Simulation summary

hexagonal La2O3 (P-3m1), Ni on La's site, charge -1, spin 1, about C3v symmetry
functional: HSE06
net spin on all the La atoms: 0.01 electrons
net spin on all the Ni atoms: 1.78 electrons
net spin on all the O atoms: 0.21 electrons